Computed values

Compound & Space group & Functional & Energy per atom referenced to the NiAs-type structure [meV per atom] \\
\hline
PV & I4$_{1}$md & r2SCAN & -0.450 \\